Bi3GaS6 (R3m); HSE06+D3; formation energy: -0.41 eV atom⁻¹
Ca7Ce8Re8InH48 (F-43m); r2SCAN; formation energy: -0.57 eV atom⁻¹
SnMoF5 (C2/c); r2SCAN+U; formation energy: -2.61 eV atom⁻¹
CaPd2In (P63/mmc); r2SCAN; formation energy: -0.72 eV atom⁻¹
Ga5P3Te3 (Cc); HSE06; formation energy: -0.44 eV atom⁻¹
TiNb4Mo3 (Pmmm); r2SCAN; formation energy: -0.09 eV atom⁻¹
Zr7Ta8ReC16 (P-1); PBEsol; formation energy: -0.74 eV atom⁻¹
CaIn2I8 (C2/m); r2SCAN+rVV10; formation energy: -0.92 eV atom⁻¹
La4YIrSb2 (Pnma); r2SCAN; formation energy: -1.09 eV atom⁻¹
Nb4FeP (I422); r2SCAN; formation energy: -0.49 eV atom⁻¹
PtZnSb (F-43m); r2SCAN; formation energy: -0.47 eV atom⁻¹
LiB6 (Pm-3m); r2SCAN; formation energy: -0.01 eV atom⁻¹
Bi2CdO4 (I41/amd); r2SCAN; formation energy: -1.28 eV atom⁻¹
Rb2LaIO6 (R-3m); r2SCAN; formation energy: -1.77 eV atom⁻¹
Li2Co3B2 (Pbam); r2SCAN; formation energy: -0.13 eV atom⁻¹
Na6Sr18PbRu5O36 (P-3); r2SCAN; formation energy: -2.40 eV atom⁻¹
Y3Al4 (Immm); r2SCAN; formation energy: -0.50 eV atom⁻¹
Lu2AuZn (Fm-3m); r2SCAN; formation energy: -0.65 eV atom⁻¹
Li2Ni4Si4O13 (P-1); r2SCAN+U; formation energy: -2.35 eV atom⁻¹
Pd2Au7 (P-31m); r2SCAN; formation energy: -0.06 eV atom⁻¹
PrIr2Ga2 (P4/nmm); r2SCAN; formation energy: -0.80 eV atom⁻¹
PdCrTe4 (P2/m); r2SCAN; formation energy: -0.35 eV atom⁻¹
Sr2NbO4 (I4/mmm); r2SCAN+rVV10; formation energy: -3.10 eV atom⁻¹
Zn8TiSn15O40 (Cm); r2SCANh; formation energy: -1.80 eV atom⁻¹